DFT results

NiRaO3 (P63/mmc, #194); r2SCAN, for its lowest face; surface energy 0.67 J m-2; surface ionization energy 3.60 eV